First-principles data

Q: What does HSE06-D3(BJ) on r²SCAN+rVV10 geometries give for one Ar atom on free-standing graphene with a four-atom hole (one C and its three neighbours) (remark: r2SCAN+rVV10 missed its lab check on the few such cases measured; partly strain, at r2SCAN+rVV10's lattice constant)?
A: The relative energy of the membrane-crossing TS (free gas + sheet = 0) is 4.92 eV.